bare Mo(110), reaction Ru(tmm)(CO)3 → Ru(tmm)(CO)2* + CO* (Ru(tmm)(CO)3 = tricarbonyl(trimethylenemethane)ruthenium), 1.12 nm² cell by optB88-vdW//r²SCAN+rVV10 (remark: not checked against measurements) → ΔE_rxn (separated reactants → adsorbed products, surface annealed) -4.98 eV